DFT results

compound	functional	remark	result	expt.
monolayer HfSe<sub>2</sub> stacked on monolayer PtTeSe	HSE06 with r²SCAN's spin-orbit shift	-	calculated band gap E<sub>g</sub> of PtTeSe 1.131 eV; calculated band gap E<sub>g</sub> of HfSe<sub>2</sub> 1.132 eV	-
PdSe(001) (P4<sub>2</sub>/mbc) with a HfN(100) (Fm-3m) overlayer	r²SCAN+rVV10	this method failed a lab check: work of separation	ideal work of separation 2.34 J/m^2	-
CdRu on amorphous ZrO2	r²SCAN with HSE06 band edges	a learned potential made the glass; doubtful	p-type SBH 4.027 eV	-
Co<sub>2</sub>Si(001) (Pnma) deposited on Al<sub>2</sub>O<sub>3</sub>(100) (C2/m)	r²SCAN+rVV10 with HSE06 band edges	this method failed a lab check: a barrier's change between two metals on one substrate	n-type SBH 2.81 eV; p-type SBH 3.83 eV	-
P63/mmc Ta2AlC(0001) on Cmc21 ZrGeTe4(010)	r²SCAN+rVV10	-	closest atomic contact across the interface 2.65 angstrom; interface dipole 0.75 eV	-
interface between Ni(111) and Zr-terminated CaZrO<sub>3</sub>(010)	r²SCAN+rVV10	-	equilibrium interfacial distance d<sub>0</sub> 1.73 angstrom	-
PdSn/InP(100) interface	r²SCAN	-	γ<sub>int</sub> 0.76 J/m^2	-
YSi<sub>2</sub>(103) (I4<sub>1</sub>/amd) deposited on Y<sub>2</sub>SiO<sub>5</sub>(11-1) (C2/c)	r²SCAN+rVV10 with HSE06 band edges	this method failed a lab check: a barrier's change between two metals on one substrate	n-type SBH 2.22 eV; p-type SBH 4.34 eV	-
Ti<sub>3</sub>Ga/AlN(0001) interface	r²SCAN	-	γ<sub>int</sub> 0.82 J/m^2	-
In<sub>0.125</sub>Al<sub>0.4375</sub>Ga<sub>0.4375</sub>N/InAlN (In content 25%) heterojunction on GaN(10−10)	HSE06 + SOC	-	calculated band gap E<sub>g</sub> of In<sub>0.125</sub>Al<sub>0.4375</sub>Ga<sub>0.4375</sub>N 3.517 eV	-
monolayer MoSi2N4 on PdBi2	r²SCAN+rVV10 with HSE06 band edges	this method failed a lab check: a barrier's change between two contacts, against spectra	n-type SBH 0.15 eV; p-type SBH 2.227 eV	-
Al<sub>2</sub>O<sub>3</sub>–crystalline Hf<sub>3</sub>VC<sub>4</sub> interface, interfacial oxygen 7 nm⁻²	r²SCAN with HSE06 band edges	a learned potential made the glass; doubtful	p-type SBH 4.365 eV	-
Pm-3n Mo3Ge(110) on F-43m TiPtGe(110)	r²SCAN+rVV10 with HSE06 band edges	this method failed a lab check: a barrier's change between two metals on one substrate	n-type SBH 1.04 eV; p-type SBH 0.46 eV	-
R-3m Bi2GeTe4(0001) on Fm-3m CaF2(111)	r²SCAN+rVV10	-	ideal work of separation 0.21 J/m^2; closest atomic contact across the interface 3.20 angstrom; interface dipole 0.16 eV	-
WIr3 on Ge(111)	r²SCAN	-	γ<sub>int</sub> 0.92 J/m^2	-
Sr<sub>2</sub>SnS<sub>4</sub>(100) (Ama2) with a Ra(110) (Im-3m) overlayer	r²SCAN+rVV10	-	closest atomic contact across the interface 2.99 angstrom; interface dipole -0.46 eV	-
Ba<sub>3</sub>As<sub>2</sub>O<sub>8</sub>(0001) (R-3m) with a WN(0001) (P-6m2) overlayer	r²SCAN+rVV10	-	closest atomic contact across the interface 2.25 angstrom; interface dipole 5.49 eV	-
AgAlTe<sub>2</sub>(103) (I-42d) with a WSe<sub>2</sub>(0001) (P6<sub>3</sub>/mmc) overlayer	r²SCAN+rVV10	-	ideal work of separation 0.22 J/m^2; closest atomic contact across the interface 2.82 angstrom; interface dipole -0.38 eV	-
Pr(0001) (P6<sub>3</sub>/mmc) deposited on Ba<sub>3</sub>P<sub>4</sub>(010) (Fdd2)	r²SCAN+rVV10 with HSE06 band edges	this method failed a lab check: a barrier's change between two metals on one substrate; 4f levels left out	n-type SBH 0.21 eV; p-type SBH 0.86 eV	-
InGaP (In content 50%)/GaAs heterojunction on GaAs(110)	HSE06 + SOC	-	conduction band offset of GaAs with respect to In<sub>0.5</sub>Ga<sub>0.5</sub>P -0.180 eV; valence band offset of In<sub>0.5</sub>Ga<sub>0.5</sub>P with respect to GaAs -0.461 eV; calculated band gap E<sub>g</sub> of In<sub>0.5</sub>Ga<sub>0.5</sub>P 1.945 eV; calculated band gap E<sub>g</sub> of GaAs 1.304 eV	the interface of GaAs with Ga0.5In0.5P: valence band offset 0.3 eV (GaAs's edge is the higher, lattice-matched); the interface of GaAs with In0.5Ga0.5P: conduction band offset 0.12 eV (In0.5Ga0.5P's edge is the higher)
Ar(111) (Fm-3m) grown on YI<sub>3</sub>(0001) (R-3)	r²SCAN+rVV10 with HSE06 band edges	-	valence band offset of Ar with respect to YI<sub>3</sub> -4.24 eV; conduction band offset of Ar with respect to YI<sub>3</sub> 2.79 eV	-
Mo(110) on LaPO4(010) (monazite structure)	r²SCAN+rVV10 with HSE06 band edges	-	n-type SBH 2.78 eV	-
amorphous MgSiO3 on monolayer WSe2	r²SCAN	a learned potential made the glass; this method failed its lab check	gate dielectric density 2.592 g/cm³; ε<sub>∞</sub> of the gate dielectric 2.401	-
ZrO<sub>2</sub>–crystalline NbZn interface, interfacial oxygen 7 nm⁻²	r²SCAN	a learned potential made the glass	Φ<sub>m</sub>,vac (separated metal slab) 4.694 eV; work of separation with slabs frozen at the interface geometry 3.037 J/m^2	-
AlGaAs<sub>2</sub>(100) (P-4m2) [zincblende (110)] grown on Si(110) (Fd-3m), lattice match 2	r²SCAN+rVV10 with HSE06 band edges	not checked against measurements	valence band offset of AlGaAs<sub>2</sub> with respect to Si -0.20 eV; conduction band offset of AlGaAs<sub>2</sub> with respect to Si 0.44 eV	-
Pnma MoO3(100) on Pna21 CdP2(100)	r²SCAN+rVV10	-	ideal work of separation 0.65 J/m^2; closest atomic contact across the interface 2.34 angstrom; interface dipole 2.59 eV	-
ZrC(100) (Fm-3m) with a ZrSi<sub>2</sub>(010) (Cmcm) overlayer	r²SCAN+rVV10	-	ideal work of separation 2.56 J/m^2; closest atomic contact across the interface 1.87 angstrom; contact potential difference Φ(ZrSi<sub>2</sub>) − Φ(ZrC) 0.14 eV	-
monolayer WSSe (S side down) on a Ti<sub>3</sub>C<sub>2</sub>Cl<sub>2</sub> electrode	r²SCAN+rVV10	-	unrelaxed interfacial cleavage energy 0.290 J/m^2; monolayer–substrate separation 3.256 angstrom; contact work function 4.535 eV; vacuum-level shift ΔE<sub>vac</sub> upon sheet adsorption -0.586 eV	-
LaYO<sub>3</sub>(100) (Pnma) with a Ba<sub>2</sub>ZnN<sub>2</sub>(001) (I4/mmm) overlayer	r²SCAN+rVV10	-	ideal work of separation 0.77 J/m^2; closest atomic contact across the interface 2.44 angstrom; interface dipole -0.89 eV	-
MoB(001) (I4<sub>1</sub>/amd) with a NbAs<sub>2</sub>(20-1) (C2/m) overlayer	r²SCAN+rVV10	-	ideal work of separation 2.37 J/m^2; closest atomic contact across the interface 2.12 angstrom; contact potential difference Φ(NbAs<sub>2</sub>) − Φ(MoB) 0.36 eV	-
RhPb/N-terminated diamond(100) interface	r²SCAN with HSE06 band edges	this method failed its lab check	n-type SBH 3.28 eV; p-type SBH 2.02 eV	-
Al<sub>2</sub>O<sub>3</sub>–crystalline AlTc interface, interfacial oxygen 4.5 nm⁻²	r²SCAN	a learned potential made the glass	Φ<sub>m</sub>,vac (separated metal slab) 4.889 eV; work of separation with slabs frozen at the interface geometry 2.606 J/m^2	-